DFT results

Q: What does r²SCAN+rVV10 with HSE06 band edges give for Cr on Mo's site in alpha-MoO3 (Pnma) (in equilibrium with the phases into which the crystal would decompose)?
A: The formation energy with Fermi level at valence band top (charge +2) is 0.21 eV, the formation energy with Fermi level at valence band top (charge +1) is 0.98 eV, the formation energy with Fermi level at valence band top (charge 0) is 1.44 eV, the formation energy with Fermi level at valence band top (charge -1) is 3.81 eV and the formation energy with Fermi level at valence band top (charge -2) is 7.26 eV.